First-principles data

When Co1 Pd3 Si8 (space group Pmmm, orthorhombic) is calculated with DFT-r2SCAN, the DOS near E_F (about ±0.4 eV) is 0.229 states/eV per atom. We ran DFT-PBEsol on a neutral W antisite on the Pd site (WPd) in Pd1 Pt1 W1 (space group Imm2, orthorhombic) (under -1.2% of biaxial strain in the (001) plane (on the ordered crystal's own axes), 27-atom cell) and found that its DOS near E_F (about ±0.4 eV) is 0.579 states/eV per atom. When the Rh2 Si2 Y1 (100) surface (space group I4/mmm, tetragonal) (8.0 Å film) is calculated with DFT-PBEsol, the WF is 4.28 eV. We ran WC on the (010) surface of CaSb2 (space group P21/m) (6.4 Å film) (remark: doubtful) and found that its surface energy γ is 0.80 J m-2. We ran rSCAN on Sb substituting for Pb in PbCdS2 (space group R-3m) (1 in 7) (remark: doubtful: it includes the strain energy of another functional's geometry) and found that its substitution energy is 1.99 eV. When As1 Ga4 P3 (space group P-43m, cubic) is calculated with PBE+D3(BJ), the bulk modulus B is 82 GPa. When the (100) surface of Zn2Al5 (space group C2/m) (14.1 Å film) is calculated with DFT-PBE, the WF is 4.12 eV. We ran DFT-PBEsol on Se3 Te1 Zn4 (space group P-43m, cubic) (remark: doubtful) and found that its one-third of the trace of the high-frequency dielectric tensor is 8.151 and its directionally averaged long-wavelength refractive index is 2.855.